## Ca3Ga8 (#71)
r2SCAN meta-GGA results
resistivity times mean free path along worst axis: 105 ×10⁻¹⁶ Ω m²

## Ca3In2Ga9 (#71)
r2SCAN meta-GGA results
resistivity times mean free path along worst axis: 19.4 ×10⁻¹⁶ Ω m²

## Hf2C (#164)
r2SCAN meta-GGA results
resistivity times mean free path along worst axis: 25.4 ×10⁻¹⁶ Ω m²

## Nb4C3P (#194)
r2SCAN meta-GGA results
resistivity times mean free path along worst axis: 22.1 ×10⁻¹⁶ Ω m²